cubic SrZrO3 (space group Pm-3m), at 5 GPa / DFT-PBEsol / electron effective mass m*: 0.46 mₑ
WReSe4 (space group P-6m2, hexagonal) / DFT (LDA) / net spin moment: 0.0 μ_B/atom
RuCoNi2Si8 (space group Cm, monoclinic) / DFT-PBE / density of states within about 0.4 eV of the Fermi energy: 0.290 states/eV per atom
NaLiNb2O6 (space group R3), +1% biaxial strain in the (11-20) plane / PET-OMat-S (machine-learned potential) / strain-induced change in total energy: 1.180 meV atom⁻¹ / direction-averaged in-plane stress σip (positive for tension): 1.581 GPa
LiY2Al (space group Fm-3m, cubic) / MACE-MPA-0 (machine-learned potential) / average volume per atom: 24 Å3/atom
MnZn4 (space group Im-3m, cubic) / DFT-PBEsol (remark: not the ground state) / max. atomic spin moment ms: 2.689 μB
Fe3Co10Pt (space group P3m1, trigonal) / DFT-PBEsol / average volume per atom: 11 Å3/atom
FeCo2Si (space group Fm-3m, cubic) / PET-OMat-S (machine-learned potential) / Voigt–Reuss–Hill shear modulus: 66.03 GPa / E_Hill: 177.1 GPa / C11: 221.0 GPa / C12: 167.7 GPa / C44: 119.1 GPa / Poisson's ratio (Voigt–Reuss–Hill average): 0.341